With PBEsol, we obtain for lithium niobate (#12) (remark: doubtful: it includes the strain energy of another functional's geometry) an energy relative to the R-3c structure of 26.35 meV/atom.